{"formula": "FeTi₂O₅ (110) surface", "sg": "#63", "xc": "r2SCAN", "molecular adsorption energy of H₂O with the functional used [eV]": -0.82}